At the DFT-LDA level, YScAl3N5 [No. 8] (remark: doubtful: it includes the strain energy of another functional's geometry) shows an YSc4N5–YAl4N5 mixing energy (I4/m endmembers as reference) of 45.39 meV atom⁻¹.